[r2SCAN+rVV10 with HSE06 band edges] tetragonal CdSiAs2(110)/monoclinic La2Si2O7(001): VBO (film relative to the substrate) = 3.30 eV, CBO (film relative to the substrate) = -2.19 eV
[r2SCAN+rVV10 with HSE06 band edges] rock-salt LiI(100)/cubic SrTiO3(100): VBO (film relative to the substrate) = 1.78 eV, CBO (film relative to the substrate) = 3.41 eV
[r2SCAN+rVV10 with HSE06 band edges] cubic Ar(111)/rhombohedral AgInO2(01-12), lattice match 3: VBO (film relative to the substrate) = -5.00 eV, CBO (film relative to the substrate) = 3.79 eV
[r2SCAN+rVV10 with HSE06 band edges] tetragonal TeO2(110)/orthorhombic YF3(101): VBO (film relative to the substrate) = 3.84 eV, CBO (film relative to the substrate) = -2.35 eV
[r2SCAN+rVV10 with HSE06 band edges] rhombohedral BaSiF6(11-20)/tetragonal TeO2(101): VBO (film relative to the substrate) = -3.27 eV, CBO (film relative to the substrate) = 2.92 eV
[r2SCAN+rVV10 with HSE06 band edges] trigonal Nd2O2S(0001)/hexagonal InGaO3(0001) (remark: 4f levels left out): VBO (film relative to the substrate) = 1.34 eV, CBO (film relative to the substrate) = 1.94 eV
[r2SCAN+rVV10 with HSE06 band edges] orthorhombic YF3(010)/hexagonal BN(0001): VBO (film relative to the substrate) = -4.12 eV, CBO (film relative to the substrate) = 0.680 eV
[r2SCAN+rVV10 with HSE06 band edges] I41/a NbO2(100) on P63/mmc MoTe2(0001): VBO (film relative to the substrate) = -0.171 eV, CBO (film relative to the substrate) = 0.138 eV